DFT results

With r2SCAN on HSE06 geometries, we obtain for $\mathrm{Sc_{Ge}}$ in tetragonal GeO$_2$ (charge 0, spin 1/2, about Cs symmetry, nucleus: Ge with 6 O at 1.81 to 1.95 Å, 1.95 Å from the atom with the most spin) (remark: the isotropic part lacks core polarization) an a$_{iso}$(⁷³Ge) of 6.94 MHz and an anisotropic ⁷³Ge hyperfine coupling constant b (A∥ = a + 2b) of 0.18 MHz.